{"compound": "Si(100)-(2×1), with one Cl on each dimer atom", "system": "Si atom (in H2ISi; bonded to 2 H and I, and to Cl of the surface) of reacted SiH2I2 (split into ClH2ISi (with Cl from the slab, with no bond to the surface) and I (on Si)), coverage 0.85 per nm²", "method": "PBEsol ΔSCF on r2SCAN+rVV10 geometries", "remark": "its lab check passed, but had no case like this; other products may be lower", "BE(Si 2p3/2) relative to E_vac of the surface prior to adsorption (single-line experimental calibration) [eV]": 107.46, "Si 2p3/2 relative binding energy (substrate line set to zero) [eV]": 2.45}